Simulation summary

At the PET-OMat-S (machine-learned potential) level, In<sub>4</sub>NAs<sub>2</sub>Sb in R3m (-3% strain applied along the [0001] axis) shows a cell volume per atom of 27.3 Å3/atom.

At the SevenNet-0 (machine-learned potential) level, LaCu<sub>3</sub>O<sub>4</sub> in Pm-3n shows a cell volume per atom of 12.1 Å3/atom.

According to DFT (PBEsol), Ba<sub>2</sub>SnIn in Cm (-3% strain applied along the [100] axis) (remark: doubtful: it relaxed to a cell whose proportions differ from the given one's by over 8%) has a cell volume per atom of 43.9 Å3/atom.

According to PET-OMat-S (machine-learned potential), Cu3AsTe4 in Pmn21 (-0.75% biaxial strain in the (001) plane) has a cell volume per atom of 27.0 Å3/atom.

At the PET-MAD-S 1.6 (machine-learned potential) level, La<sub>2</sub>TiZnAs<sub>2</sub>O<sub>2</sub> in P-4m2 shows a cell volume per atom of 19.1 Å3/atom.

According to DFT (r2SCAN), MnPb<sub>4</sub> in Fmmm (under biaxial strain of -1% in the (001) plane) (remark: not the ground state) has a cell volume per atom of 29.2 Å3/atom.

According to DFT (r2SCAN), ScPd<sub>2</sub>Li in Fm-3m has a cell volume per atom of 15.8 Å3/atom.

At the r²SCAN+D3(BJ) level, C<sub>18</sub>H<sub>14</sub>O<sub>2</sub>Se<sub>2</sub> in P-1 shows a cell volume per atom of 10.6 Å3/atom.

According to DFT (PBEsol), Na<sub>3</sub>ScCl<sub>6</sub> in R-3 has a cell volume per atom of 24.5 Å3/atom.

According to r²SCAN-L, FePdAs in P4/nmm has a cell volume per atom of 14.3 Å3/atom.

According to DFT (r2SCAN), L12 FePd3 in Pm-3m (at 2.5 GPa) has a cell volume per atom of 14.2 Å3/atom.

According to r²SCAN+D3(BJ), C<sub>4</sub>H<sub>12</sub>F<sub>2</sub>CuN<sub>20</sub> in P4nc has a cell volume per atom of 8.9 Å3/atom.